Simulation summary

Q: What does r2SCAN+SOC give for ordered RbMg0.5Cd0.5F3 (space group Fm-3m)?
A: The ΔE_f is -3.14 eV atom⁻¹.

Task: estimate the DFT-PBEsol result for SrYSi2 (space group Amm2).
Answer: computed E_gap 0.00 eV